With r2SCAN+rVV10, we obtain for the band of the bend of SiH bonded to three Si (6 modes per cell) at the reacting site before the step N-H* + HfCl4 → N-HfCl3* + HCl on silicon (100)-(2×1) surface with one NH2 group and one hydrogen atom per dimer and the groups lined up on one side of the row (supercell cross-section 1.2 nm²) (remark: not checked against measurements; this method's intensities are noisy on Si and Ge, and weak ones by twofold or more) an IR intensity per cell with the field normal to the surface of 1.0 km/mol.